First-principles data

[EAM (force field)] Ti2PtNiAl2 (P-6m2): lowest zone-center optical phonon frequency (negative if imaginary) = -37.52 1/cm
[rVV10] Pd5SnTe2 (I4/mmm): lowest zone-center optical phonon frequency (negative if imaginary) = 56.21 1/cm
[PET-MAD-S 1.6 (machine-learned potential)] HfGaAl (P4/nmm): lowest zone-center optical phonon frequency (negative if imaginary) = 80.54 1/cm
[PBEsol] LaTaGe (P4/nmm): lowest zone-center optical phonon frequency (negative if imaginary) = 81.04 1/cm
[PBEsol] WCo3Al2 (P4/mmm): lowest zone-center optical phonon frequency (negative if imaginary) = 125.4 1/cm
[PBEsol] BaY2S3 (P-3m1): lowest zone-center optical phonon frequency (negative if imaginary) = 91.03 1/cm
[PBEsol] Ca2CdAsBi (Cmc2_1): lowest zone-center optical phonon frequency (negative if imaginary) = 40.49 1/cm
[PBEsol] Fe2Ir3Zn (P4/mmm): lowest zone-center optical phonon frequency (negative if imaginary) = 73.41 1/cm
[PET-OMat-S (machine-learned potential)] Ca2SnTe3 (P-3m1): lowest zone-center optical phonon frequency (negative if imaginary) = 53.24 1/cm
[SevenNet-l3i5 (machine-learned potential)] FeCoPt (P-6m2): lowest zone-center optical phonon frequency (negative if imaginary) = 54.29 1/cm
[r²SCAN] Mn2FeNi (I-4m2) (remark: doubtful): lowest zone-center optical phonon frequency (negative if imaginary) = 70.24 1/cm
[PBEsol] Pd2AuCu2 (C2/m): lowest zone-center optical phonon frequency (negative if imaginary) = 108.5 1/cm